First-principles data

a collision-limit estimate on ωB97M(2)//PBE0-D3(BJ) gives the gas-phase reaction AlCl2(NiPr2) → AlCl2 + NiPr2 (remark: not checked against measurements) a log10 of the upper limit to the high-pressure-limit rate constant (s⁻¹) at 200 °C of -22.5, a log10 of the upper limit to the high-pressure-limit rate constant (s⁻¹) at 300 °C of -15.0 and a log10 of the upper limit to the high-pressure-limit rate constant (s⁻¹) at 400 °C of -9.8. a collision-limit estimate on CCSD(T)//PBE0-D3(BJ) gives the gas-phase reaction Ge(NMe2)3(OH) → Ge(NMe2)3 + OH (remark: not checked against measurements) a log10 of the upper limit to the high-pressure-limit rate constant (s⁻¹) at 200 °C of -30.1, a log10 of the upper limit to the high-pressure-limit rate constant (s⁻¹) at 300 °C of -21.7 and a log10 of the upper limit to the high-pressure-limit rate constant (s⁻¹) at 400 °C of -15.9. a collision-limit estimate on CCSD(T)//PBE0-D3(BJ) gives the gas-phase reaction TiH3 → TiH2 + H (remark: not checked against measurements) a log10 of the upper limit to the high-pressure-limit rate constant (s⁻¹) at 200 °C of -12.6, a log10 of the upper limit to the high-pressure-limit rate constant (s⁻¹) at 300 °C of -7.5 and a log10 of the upper limit to the high-pressure-limit rate constant (s⁻¹) at 400 °C of -4.0. a collision-limit estimate on CCSD(T)//PBE0-D3(BJ) gives the gas-phase reaction WF4Cl2 → WF4Cl + Cl (remark: not checked against measurements) a log10 of the upper limit to the high-pressure-limit rate constant (s⁻¹) at 200 °C of -12.5, a log10 of the upper limit to the high-pressure-limit rate constant (s⁻¹) at 300 °C of -7.2 and a log10 of the upper limit to the high-pressure-limit rate constant (s⁻¹) at 400 °C of -3.4. a collision-limit estimate on r²SCAN-D4//PBE0-D3(BJ) gives the gas-phase reaction AlCl2(NEt2) → AlCl(NEt2) + Cl (remark: not checked against measurements) a log10 of the upper limit to the high-pressure-limit rate constant (s⁻¹) at 200 °C of -36.1, a log10 of the upper limit to the high-pressure-limit rate constant (s⁻¹) at 300 °C of -26.8 and a log10 of the upper limit to the high-pressure-limit rate constant (s⁻¹) at 400 °C of -20.2. a collision-limit estimate on r²SCAN-D4//PBE0-D3(BJ) predicts that the gas-phase reaction AlMe2Cl → AlMe2 + Cl (remark: not checked against measurements) has a log10 of the upper limit to the high-pressure-limit rate constant (s⁻¹) at 200 °C of -39.2, a log10 of the upper limit to the high-pressure-limit rate constant (s⁻¹) at 300 °C of -29.5 and a log10 of the upper limit to the high-pressure-limit rate constant (s⁻¹) at 400 °C of -22.7. a collision-limit estimate on PBE0-D3(BJ) gives the gas-phase reaction SnCl3(NMe2) → SnCl3 + NMe2 (remark: not checked against measurements) a log10 of the upper limit to the high-pressure-limit rate constant (s⁻¹) at 200 °C of -5.6, a log10 of the upper limit to the high-pressure-limit rate constant (s⁻¹) at 300 °C of -1.3 and a log10 of the upper limit to the high-pressure-limit rate constant (s⁻¹) at 400 °C of 1.8. a collision-limit estimate on PBE0-D3(BJ) predicts that the gas-phase reaction As(OiPr)3 → As(OiPr)2 + OiPr (remark: not checked against measurements) has a log10 of the upper limit to the high-pressure-limit rate constant (s⁻¹) at 200 °C of -14.5, a log10 of the upper limit to the high-pressure-limit rate constant (s⁻¹) at 300 °C of -8.4 and a log10 of the upper limit to the high-pressure-limit rate constant (s⁻¹) at 400 °C of -4.1. a collision-limit estimate on r²SCAN-D4//PBE0-D3(BJ) predicts that the gas-phase reaction Zn(NH2)(NMe2) → Zn(NMe2) + NH2 (remark: not checked against measurements) has a log10 of the upper limit to the high-pressure-limit rate constant (s⁻¹) at 200 °C of -18.6, a log10 of the upper limit to the high-pressure-limit rate constant (s⁻¹) at 300 °C of -12.2 and a log10 of the upper limit to the high-pressure-limit rate constant (s⁻¹) at 400 °C of -7.7. a collision-limit estimate on r²SCAN-D4//PBE0-D3(BJ) gives the gas-phase reaction PtCl4 → PtCl3 + Cl (remark: not checked against measurements; the functionals disagree widely) a log10 of the upper limit to the high-pressure-limit rate constant (s⁻¹) at 200 °C of -6.9, a log10 of the upper limit to the high-pressure-limit rate constant (s⁻¹) at 300 °C of -2.7 and a log10 of the upper limit to the high-pressure-limit rate constant (s⁻¹) at 400 °C of 0.2. a collision-limit estimate on ωB97M-V//PBE0-D3(BJ) gives the gas-phase reaction Ru(CO)4(py) → Ru(CO)4 + pyridine (py: pyridine) (remark: not checked against measurements) a log10 of the upper limit to the high-pressure-limit rate constant (s⁻¹) at 200 °C of 7.0, a log10 of the upper limit to the high-pressure-limit rate constant (s⁻¹) at 300 °C of 9.0 and a log10 of the upper limit to the high-pressure-limit rate constant (s⁻¹) at 400 °C of 10.4. a collision-limit estimate on r²SCAN-D4//PBE0-D3(BJ) gives the gas-phase reaction Hf(MeCp)I3 → Hf(MeCp)I2 + I (remark: not checked against measurements) a log10 of the upper limit to the high-pressure-limit rate constant (s⁻¹) at 200 °C of -19.1, a log10 of the upper limit to the high-pressure-limit rate constant (s⁻¹) at 300 °C of -12.7 and a log10 of the upper limit to the high-pressure-limit rate constant (s⁻¹) at 400 °C of -8.2. a collision-limit estimate on ωB97M-V//PBE0-D3(BJ) gives the gas-phase reaction WCl2(OiPr)4 → WCl(OiPr)4 + Cl (remark: not checked against measurements) a log10 of the upper limit to the high-pressure-limit rate constant (s⁻¹) at 200 °C of -17.3, a log10 of the upper limit to the high-pressure-limit rate constant (s⁻¹) at 300 °C of -11.3 and a log10 of the upper limit to the high-pressure-limit rate constant (s⁻¹) at 400 °C of -7.1. a collision-limit estimate on PBE0-D3(BJ) predicts that the gas-phase reaction GaH3(SMe2) → GaH3 + Me2S (remark: not checked against measurements) has a log10 of the upper limit to the high-pressure-limit rate constant (s⁻¹) at 200 °C of 8.1, a log10 of the upper limit to the high-pressure-limit rate constant (s⁻¹) at 300 °C of 9.5 and a log10 of the upper limit to the high-pressure-limit rate constant (s⁻¹) at 400 °C of 10.6. a collision-limit estimate on CCSD(T)//PBE0-D3(BJ) predicts that the gas-phase reaction TiI(OMe)3 → Ti(OMe)3 + I (remark: not checked against measurements) has a log10 of the upper limit to the high-pressure-limit rate constant (s⁻¹) at 200 °C of -12.4, a log10 of the upper limit to the high-pressure-limit rate constant (s⁻¹) at 300 °C of -7.0 and a log10 of the upper limit to the high-pressure-limit rate constant (s⁻¹) at 400 °C of -3.2. a collision-limit estimate on r²SCAN-D4//PBE0-D3(BJ) predicts that the gas-phase reaction BEt3 → BEt2 + Et (remark: not checked against measurements) has a log10 of the upper limit to the high-pressure-limit rate constant (s⁻¹) at 200 °C of -21.2, a log10 of the upper limit to the high-pressure-limit rate constant (s⁻¹) at 300 °C of -13.9 and a log10 of the upper limit to the high-pressure-limit rate constant (s⁻¹) at 400 °C of -8.7.